Computed values

r2SCAN+rVV10 shifted to the HSE06 gap gives C16H12CdN6O4 in C2/c a long-wavelength refractive index of 1.84, an optical dielectric constant of 3.40, a refractive index at 589 nm of 1.92, a Δn (long-wavelength limit) of 0.331, an optical anisotropy Δn (589 nm) of 0.401 and a V-number of 11.

r2SCAN+U shifted to the HSE06 gap predicts that NiCr₂PaO₈ in I4̄m2 has a long-wavelength refractive index of 2.30, an optical dielectric constant of 5.30, a refractive index at 589 nm of 2.51, a Δn (long-wavelength limit) of 0.208, an optical anisotropy Δn (589 nm) of 0.264 and a lowest photon energy with direct absorption coefficient α_dir ≥ 1 μm⁻¹ of 2.31 eV.

r2SCAN+rVV10 shifted to the HSE06 gap gives C₁₄H₁₅BrN₂O in P2₁ a long-wavelength refractive index of 1.72, an optical dielectric constant of 2.94, a refractive index at 589 nm of 1.75, a Δn (long-wavelength limit) of 0.126, an optical anisotropy Δn (589 nm) of 0.142 and a V-number of 32.

r2SCAN+U+rVV10 shifted to the HSE06 gap gives CdI2-type VI₂ a long-wavelength refractive index of 2.15, an optical dielectric constant of 4.60, a refractive index at 589 nm of 2.22, a Δn (long-wavelength limit) of 0.077, an optical anisotropy Δn (589 nm) of 0.092 and a V-number of 21.

r2SCAN shifted to the HSE06 gap gives Ba₂PbAs₂O₆ in R3̄m a long-wavelength refractive index of 2.05, an optical dielectric constant of 4.22, a refractive index at 589 nm of 2.12, a Δn (long-wavelength limit) of 0.045, an optical anisotropy Δn (589 nm) of 0.057 and a V-number of 22.

r2SCAN+U shifted to the HSE06 gap gives AgUF₆ in R3̄ a long-wavelength refractive index of 1.61, an optical dielectric constant of 2.59, a refractive index at 589 nm of 1.65, a Δn (long-wavelength limit) of 0.048, an optical anisotropy Δn (589 nm) of 0.061 and a V-number of 21.

r2SCAN+U shifted to the HSE06 gap gives MnSc₂TiO₆ in R3 a long-wavelength refractive index of 2.13, an optical dielectric constant of 4.54, a refractive index at 589 nm of 2.20, a Δn (long-wavelength limit) of 0.060, an optical anisotropy Δn (589 nm) of 0.064 and a V-number of 21.

r2SCAN shifted to the HSE06 gap + spin-orbit coupling gives Li₂U₄W₄O₂₅ in C2/c a long-wavelength refractive index of 2.03, an optical dielectric constant of 4.14, a refractive index at 589 nm of 2.10, a Δn (long-wavelength limit) of 0.068, an optical anisotropy Δn (589 nm) of 0.078 and a V-number of 21.

r2SCAN+U shifted to the HSE06 gap predicts that Cr₂TiO₅ in C2/c has a long-wavelength refractive index of 2.33, an optical dielectric constant of 5.41, a refractive index at 589 nm of 2.43, a Δn (long-wavelength limit) of 0.151, an optical anisotropy Δn (589 nm) of 0.173 and a V-number of 15.

r2SCAN+rVV10 shifted to the HSE06 gap predicts that AuPuBr₆ in C2/m has a long-wavelength refractive index of 2.34, an optical dielectric constant of 5.47, a refractive index at 589 nm of 2.58, a Δn (long-wavelength limit) of 0.077, an optical anisotropy Δn (589 nm) of 0.325 and a lowest photon energy with direct absorption coefficient α_dir ≥ 1 μm⁻¹ of 1.21 eV.

r2SCAN shifted to the HSE06 gap predicts that LaCuSeS in P2₁/c has a long-wavelength refractive index of 2.90, an optical dielectric constant of 8.43, a refractive index at 589 nm of 3.28, a Δn (long-wavelength limit) of 0.118, an optical anisotropy Δn (589 nm) of 0.209 and a lowest photon energy with direct absorption coefficient α_dir ≥ 1 μm⁻¹ of 1.70 eV.

r2SCAN+rVV10 shifted to the HSE06 gap predicts that BaLaAuTe₂Se in Cmcm has a long-wavelength refractive index of 2.88, an optical dielectric constant of 8.31, a refractive index at 589 nm of 3.39, a Δn (long-wavelength limit) of 0.021, an optical anisotropy Δn (589 nm) of 0.157 and a lowest photon energy with direct absorption coefficient α_dir ≥ 1 μm⁻¹ of 1.97 eV.

r2SCAN shifted to the HSE06 gap gives BiSF in P6₃/mmc a long-wavelength refractive index of 2.84, an optical dielectric constant of 8.05, a refractive index at 589 nm of 3.20, a Δn (long-wavelength limit) of 0.408, an optical anisotropy Δn (589 nm) of 0.583 and a lowest photon energy with direct absorption coefficient α_dir ≥ 1 μm⁻¹ of 2.86 eV.

r2SCAN shifted to the HSE06 gap + spin-orbit coupling gives BiAuSnTe₃ in P2₁/m a long-wavelength refractive index of 5.27, an optical dielectric constant of 27.8, a refractive index at 589 nm of 4.47, a Δn (long-wavelength limit) of 1.320, an optical anisotropy Δn (589 nm) of 1.248 and a lowest photon energy with direct absorption coefficient α_dir ≥ 1 μm⁻¹ of 0.87 eV.

r2SCAN+rVV10 shifted to the HSE06 gap predicts that C₈H₁₇N₅O₅Zn in C2 has a long-wavelength refractive index of 1.61, an optical dielectric constant of 2.61, a refractive index at 589 nm of 1.63, a Δn (long-wavelength limit) of 0.110, an optical anisotropy Δn (589 nm) of 0.116 and a V-number of 61.

r2SCAN+U shifted to the HSE06 gap gives Ba₂UZrO₆ in C2/m a long-wavelength refractive index of 2.08, an optical dielectric constant of 4.32, a refractive index at 589 nm of 2.16, a Δn (long-wavelength limit) of 0.019, an optical anisotropy Δn (589 nm) of 0.050 and a lowest photon energy with direct absorption coefficient α_dir ≥ 1 μm⁻¹ of 2.47 eV.

r2SCAN+rVV10 shifted to the HSE06 gap predicts that Tl₂PbI₂Br₂ in I4/mmm has a long-wavelength refractive index of 2.31, an optical dielectric constant of 5.33, a refractive index at 589 nm of 2.53, a Δn (long-wavelength limit) of 0.242, an optical anisotropy Δn (589 nm) of 0.291 and a lowest photon energy with direct absorption coefficient α_dir ≥ 1 μm⁻¹ of 2.55 eV.

r2SCAN shifted to the HSE06 gap + spin-orbit coupling predicts that NaTlPb2Cl6 in R3 has a long-wavelength refractive index of 1.99, an optical dielectric constant of 3.97, a refractive index at 589 nm of 2.08, a Δn (long-wavelength limit) of 0.033, an optical anisotropy Δn (589 nm) of 0.037 and a V-number of 14.

r2SCAN shifted to the HSE06 gap predicts that 2-MnP₄ in P1̄ has a long-wavelength refractive index of 3.68, an optical dielectric constant of 13.6, a refractive index at 589 nm of 4.29, a Δn (long-wavelength limit) of 0.118, an optical anisotropy Δn (589 nm) of 0.462 and a lowest photon energy with direct absorption coefficient α_dir ≥ 1 μm⁻¹ of 1.77 eV.

r2SCAN+rVV10 shifted to the HSE06 gap predicts that Bi5Ga3Cl12 in R-3c has a long-wavelength refractive index of 2.32, an optical dielectric constant of 5.38, a refractive index at 589 nm of 2.62, a Δn (long-wavelength limit) of 0.226, an optical anisotropy Δn (589 nm) of 0.355 and a lowest photon energy with direct absorption coefficient α_dir ≥ 1 μm⁻¹ of 2.46 eV.

r2SCAN+rVV10 shifted to the HSE06 gap predicts that Cs₃In₂Cl₉ in R3̄c has a long-wavelength refractive index of 1.75, an optical dielectric constant of 3.06, a refractive index at 589 nm of 1.78, a Δn (long-wavelength limit) of 0.012, an optical anisotropy Δn (589 nm) of 0.013 and a V-number of 40.

r2SCAN shifted to the HSE06 gap predicts that Na4CuAuAs2 in C2/m has a long-wavelength refractive index of 3.27, an optical dielectric constant of 10.7, a refractive index at 589 nm of 2.80, a Δn (long-wavelength limit) of 1.293, an optical anisotropy Δn (589 nm) of 2.327 and a lowest photon energy with direct absorption coefficient α_dir ≥ 1 μm⁻¹ of 1.29 eV.

r2SCAN shifted to the HSE06 gap predicts that AgNbTeO6 in P-31c has a long-wavelength refractive index of 2.11, an optical dielectric constant of 4.44, a refractive index at 589 nm of 2.24, a Δn (long-wavelength limit) of 0.152, an optical anisotropy Δn (589 nm) of 0.219 and a lowest photon energy with direct absorption coefficient α_dir ≥ 1 μm⁻¹ of 2.23 eV.

r2SCAN+rVV10 shifted to the HSE06 gap predicts that C₁₄H₂₈N₄O₁₈S₂V₂ in P1̄ has a long-wavelength refractive index of 1.64, an optical dielectric constant of 2.68, a refractive index at 589 nm of 1.65, a Δn (long-wavelength limit) of 0.086, an optical anisotropy Δn (589 nm) of 0.092 and a V-number of 53.